Computed values

a bilayer of MoSSe (S-Mo-Se from the bottom) on MoSSe (Se-Mo-S from the bottom) midway between AbA BcB and AbA CaC stacking, under a vertical pressure of 8 GPa, sites lettered from the bottom, anions in capitals
functional: rev-vdW-DF2
remark: not checked against measurements; sensitive to the choice of valence shells
generalised stacking-fault enthalpy measured from the AbA BcB registry: 62.12 meV per unit cell
perpendicular distance between facing atomic planes of neighbouring layers: 2.587 Å